First-principles data

At the r2SCAN with HSE06 band edges level, a Te-on-Ta antisite in monoclinic Ta2O3(TeO3)2 in P21/c, no. 14 (site 4e at 0.37 0.0 0.6) shows a (+/-) CTL above the VBM of 2.77 eV and a (+/-) CTL below the CBM of 1.91 eV.